Calculated properties

HSE06 run on AuGaSe2 (I-42m, tetragonal), (101) slab, 15.4 Å slab finished: calculated minimum vertical band gap = 2.334 eV